| Crystal | System | Functional | Remark | Result |
|---|---|---|---|---|
| (100)-oriented anatase TiO2/SiO2 superlattice | 2 + 1 cation layers per period, relaxed at zero stress, P1 | r2SCAN+rVV10 | not checked against measurements | average Ti bond length 1.930 Å; shortest bond distance involving titanium 1.760 Å; Ti effective coordination number 5.6; maximum titanium offset with respect to its site in the ideal structure 0.28 Å; average Si bond length 1.676 Å; shortest bond distance involving silicon 1.556 Å |
| rutile TiO2 with 2 W for Ti and 1 Ti vacancy in 16 formula units | lowest arrangement found, stress-free, space group Fmmm | r2SCAN+rVV10 | not checked against measurements | average Ti bond length 1.951 Å; shortest bond distance involving titanium 1.806 Å; Ti effective coordination number 5.9; maximum titanium offset with respect to its site in the ideal structure 0.08 Å; average W bond length 1.878 Å; shortest bond distance involving tungsten 1.772 Å |
| anatase TiO2 with 1 In for Ti and 1 Cl for O in 16 formula units | lowest arrangement found, stress-free, space group Pm | r2SCAN+rVV10 | not checked against measurements | average Ti bond length 1.946 Å; Ti effective coordination number 5.7; average In bond length 2.108 Å; In effective coordination number 5.2 |
| anatase-type TiO2 with Ti-site co-doping by 1 Ga and 1 V per 16 formula units | lowest-energy configuration found, zero stress, space group P1 | r2SCAN+rVV10 | not checked against measurements | average Ti bond length 1.943 Å; Ti effective coordination number 5.9; average V bond length 1.832 Å; V effective coordination number 5.2; average Ga bond length 1.964 Å; Ga effective coordination number 5.7 |